Calculated properties

crystal  space group  theory  result
ε-VO(PO4)  Cc  DFT-r2SCAN  C44 24.8 GPa; C55 62.9 GPa; C66 68.9 GPa; C15 -57.6 GPa; C25 -4.0 GPa; C35 -37.9 GPa
BiMgMnO6  P-1  DFT-r2SCAN  C45 -8.7 GPa; C46 13.2 GPa; C56 5.5 GPa
Mg2Pd2Al3  C2/m  DFT-r2SCAN  C11 141 GPa; C12 54.7 GPa; C13 48.1 GPa; C22 177 GPa; C23 77.5 GPa; C33 180 GPa
La6SbAs3S2  C2/m  r2SCAN+rVV10  C11 162 GPa; C12 25.4 GPa; C13 29.8 GPa; C22 127 GPa; C23 66.4 GPa; C33 120 GPa
LiSr3MoO6  C2/c  r2SCAN+U  C46 -2.4 GPa
Ba2SrCa3  Cmmm  DFT-r2SCAN  C44 12.4 GPa; C55 10.9 GPa; C66 10.6 GPa
Ho2SiO4Se  Pbcm  DFT-r2SCAN  C11 219 GPa; C12 83.2 GPa; C13 59.7 GPa; C22 244 GPa; C23 69.2 GPa; C33 227 GPa
Bi2Te3  C2/m  r2SCAN+rVV10  C44 30.9 GPa; C55 14.7 GPa; C66 5.6 GPa; C15 -9.5 GPa; C25 7.4 GPa; C35 -1.0 GPa
La3Co2Ga4  C2/m  DFT-r2SCAN  C46 8.8 GPa
Nb3V3B4  Amm2  DFT-r2SCAN  C44 198 GPa; C55 206 GPa; C66 218 GPa
Mn4GaSe8  F-43m  DFT-r2SCAN  C11 72.5 GPa; C12 40.3 GPa; C44 32.7 GPa
Tl2Cu(CO3)2  P2_1/c  DFT-r2SCAN  C11 42.6 GPa; C12 20.1 GPa; C13 17.8 GPa; C22 52.8 GPa; C23 18.3 GPa; C33 38.1 GPa
LaZr2Ni9  R-3m  DFT-r2SCAN  C11 259 GPa; C12 128 GPa; C13 111 GPa; C33 279 GPa; C44 58.1 GPa; C14 10.6 GPa
goosecreekite (CaAl2Si6O16·5H2O)  -  DFT-r2SCAN  C46 -4.8 GPa
YFe2Al10  Cmcm  DFT-r2SCAN  C11 209 GPa; C12 48.9 GPa; C13 47.2 GPa; C22 234 GPa; C23 44.2 GPa; C33 200 GPa
Zr2AgZn  P4/mmm  DFT-r2SCAN  C11 123 GPa; C12 93.8 GPa; C13 104 GPa; C33 136 GPa; C44 58.3 GPa; C66 46.7 GPa
Fe3Ge2O8  P2_1/c  r2SCAN+U  C44 89.9 GPa; C55 67.7 GPa; C66 64.9 GPa; C15 1.2 GPa; C25 -0.9 GPa; C35 -1.9 GPa
Y4PtCu3  Pmm2  DFT-r2SCAN  C44 31.2 GPa; C55 13.5 GPa; C66 35.5 GPa
CaZn2(PO4)2  P-1  DFT-r2SCAN  C45 -3.5 GPa; C46 -1.8 GPa; C56 -10.7 GPa
C13H14Cl2N4OZn  P2/c  r2SCAN+rVV10  C11 20.0 GPa; C12 7.6 GPa; C13 14.0 GPa; C22 26.5 GPa; C23 10.0 GPa; C33 23.2 GPa
Y2CuB4O10  P2_1/c  DFT-r2SCAN  C46 1.3 GPa
CsOsO3N  Pnma  DFT-r2SCAN  C44 0.5 GPa; C55 8.0 GPa; C66 10.8 GPa
C9H15N3O  P-1  r2SCAN+rVV10  C11 22.1 GPa; C12 8.5 GPa; C13 6.5 GPa; C22 34.2 GPa; C23 10.1 GPa; C33 17.9 GPa
Ba2SnS5  P2_1/c  r2SCAN+rVV10  C46 0.3 GPa